* Ti3ZrO8 [P1]: GGA-PBEsol formation energy per atom -3.23 eV atom⁻¹
* InGaPAs [Pmm2]: GGA-PBEsol formation energy per atom -0.25 eV atom⁻¹